Calculated properties

IrY₃Ca (space group P2₁/m), iridium-193 Mössbauer spectra by r2SCAN => isomer shift against Ir metal (Ir) 2.68 mm/s